Formula & Space group & Case & Method & Result \\
\hline
orthorhombic ordered ZrIn$_{0.5}$Al$_{0.5}$ & No. 47 & (110) surface, 7.5 Å film & DFT (PBEsol) & density of states within about 0.2 eV of the Fermi energy 1.002 states/eV per atom \\
tetragonal MnPd$_2$Ga & No. 139 & - & DFT (PBEsol) & isotropic aggregate V$_P$ 5.005 km/s; polycrystalline shear wave velocity 2.453 km/s; Debye characteristic temperature from elastic data 339.9 K \\
orthorhombic Pt$_3$Ge$_2$ & No. 63 & substitutional scandium impurity at the germanium site (7-fold site), 1 in 12 & optPBE-vdW & density of states within about 0.4 eV of the Fermi energy 0.396 states/eV per atom \\
MgV4GaC2 & P-6m2 & (11-20) surface, 5.8 Å film & DFT (PBEsol) & density of states within about 0.2 eV of the Fermi energy 0.809 states/eV per atom \\